Simulation summary

compound; space group; theory; E_f [eV atom⁻¹]
mercuric fluorosilicate (HgSiF₆); No. 148; AM05; -2.68
PbGaAlTe4; P4/nbm; MACE-MPA-0 (machine-learned potential); -0.40
PtW₅; No. 65; DFT-HSE06; 0.13
BaPdO3; P63/mmc; DFT-PBEsol; -1.58
Au₆CaPd; No. 139; DFT-r2SCAN; -0.32
GeIn₂O₆Si; No. 157; DFT-PBEsol; -1.80
Fe₃LiNa₂O₆; No. 12; DFT-r2SCAN; -1.76
Ga₂Sc; No. 191; MACE-MPA-0 (machine-learned potential); -0.56